## Al1 Ga2 Ni1 Pt2 Zr3 [Amm2, #38]
r2SCAN meta-GGA results
electric field gradient V_zz at Ni: 2.39 ×10²¹ V/m²
quadrupole asymmetry parameter for nickel: 0.62
magnitude of the Ni quadrupole coupling constant: 9.37 MHz
highest zero-field quadrupole resonance frequency of the Ni nuclei: 4.98 MHz
electric field gradient V_zz at Ga: -2.49 ×10²¹ V/m²
quadrupole asymmetry parameter for gallium: 0.09